{"compound": "RbPt2Se3", "space_group": "R-3m", "method": "r2SCAN+D3(BJ)", "remark": "doubtful", "total (electronic + ionic) dielectric constant": 11}